Simulation summary

optB88-vdW gives Sn₂CuAu in #156 (-3.6% biaxial strain in the (0001) plane) a density of states within about 0.4 eV of the Fermi level of 0.352 states/eV per atom and a mean in-plane stress, positive in tension of -4.683 GPa.